- CdSb (Pbca), (100) surface, 12.8 Å film: PBEsol+D3(BJ) (remark: doubtful: it includes the strain energy of another functional's geometry) surface formation energy 0.70 J/m^2
- NiRuGe₂ (001) (P2₁/m), 6.3 Å film: PBEsol surface formation energy 1.80 J/m^2
- GeSiO₄ (110) (I4₁md), 8.7 Å film: CHGNet 0.3.0 (machine-learned potential) surface formation energy 0.67 J/m^2
- BiSb (R3m), (11-20) surface, 13.3 Å film: PBEsol surface formation energy 0.42 J/m^2